1. fluorinated monoclinic HfO2(001), with 7.6 bridging F per nm², surface Hf atom (bonded to 4 O and 2 F, and to O of the adsorbate; 1.0 Å below the adsorbate-free surface's top heavy atom) beside intact adsorbed EtOH, coverage 0.95 per nm²: HSE06 ΔSCF on r2SCAN+rVV10 geometries (remark: its lab check passed, but had no case like this; one of several forms of this termination; the surface is metastable, as it has a lower form; its calibration, in a metal, may not carry over; less sure for a transition metal in a compound) Hf 4f7/2 core-level binding energy (CLBE, from the surface's pre-adsorption vacuum level, aligned to one measured peak) 22.72 eV